Ca$_{2}$MnI$_{6}$, neutral iodine vacancy in a sheet, 36-atom simulation cell by DFT (PBEsol) -> work function Φ 3.67 eV
Pd$_{3}$Au$_{2}$AgSn$_{6}$(100) surface (C2/m), t$_{film}$ = 13.2 Å by hybrid DFT (HSE06) -> work function Φ 4.39 eV
Cr$_{3}$Fe$_{3}$GeAs$_{2}$(10$\bar{1}$0) surface (P$\bar{6}$2m), t$_{film}$ = 15.3 Å by DFT (r2SCAN) (remark: doubtful) -> work function Φ 4.17 eV
Ni7In3 (C2/m), (010) surface, 7.6 Å film by DFT (r2SCAN) -> work function Φ 4.50 eV
Mg2LaZn2, (100) film, about 9 Å thick (on the ordered crystal's own axes), with Y for the outermost La by HISS -> work function Φ 3.49 eV
LaPdAuGe$_{2}$(100) surface (P4/nmm), t$_{film}$ = 8.8 Å by N12 -> work function Φ 3.69 eV
TiCu$_{2}$(010) surface (Cmcm), t$_{film}$ = 6.8 Å by DFT (PBEsol) -> work function Φ 4.45 eV
Co$_{4}$Ga$_{3}$Ge(110) surface (P4/mmm), t$_{film}$ = 6.0 Å by HSE12 (remark: doubtful) -> work function Φ 4.15 eV
Sc$_{6}$FeSe$_{2}$(10$\bar{1}$0) surface (P$\bar{6}$2m), t$_{film}$ = 12.7 Å by DFT (PBEsol) -> work function Φ 3.15 eV
SrZnGa (Imm2), (010) surface, 11.3 Å film by r2SCAN+SOC -> work function Φ 3.81 eV
ScPdGa, thin film exposing the (001) face, thickness t ≈ 8 Å by optPBE-vdW -> work function Φ 4.44 eV
MgRuRhSi(110) surface (F$\bar{4}$3m), t$_{film}$ = 8.4 Å by AM05 -> work function Φ 4.03 eV